Eu1 La1 Mn2 O6 in P4/mmm | PET-OMat-S (machine-learned potential) | incompressibility: 159 GPa
Bi1 Cu1 Te1 in C2/c, on the lattice of AuBiTe | DFT (PBEsol) (remark: doubtful: it relaxed to a cell whose proportions differ from the given one's by over 8%) | incompressibility: 9 GPa
LuScTl2Se4 in P2/m | DFT (PBEsol) | incompressibility: 48 GPa
Ca1 S3 Sn1 in Cmcm, on the lattice of SrSnS3 | PET-MAD-S 1.6 (machine-learned potential) | incompressibility: 48 GPa
Co2 Cr1 Mo4 W5 in C2/m, on the lattice of Mo4Mn5CrCo2 | PET-OMat-S (machine-learned potential) | incompressibility: 605 GPa
Fe1 Ni1 Pt1 in Amm2 | SevenNet-l3i5 (machine-learned potential) (remark: doubtful: it relaxed to a cell whose proportions differ from the given one's by over 8%) | incompressibility: 138 GPa
Cu3 Pt5 in P4/mmm | MACE-MPA-0 (machine-learned potential) | incompressibility: 198 GPa
Co2 Ga5 Ru3 in R-3m | MACE-MPA-0 (machine-learned potential) | incompressibility: 184 GPa
Co1 Ti4 Zr1 in P4/mmm | SevenNet-l3i5 (machine-learned potential) | incompressibility: 133 GPa
Te3 W1 in Cmcm | rVV10 | incompressibility: 44 GPa
Fe1 Mn1 S3 in P2_1/m | PET-OMat-S (machine-learned potential) | incompressibility: 52 GPa
Br6 Pd1 Sr1 in R-3m | PET-MAD-S 1.6 (machine-learned potential) | incompressibility: 8 GPa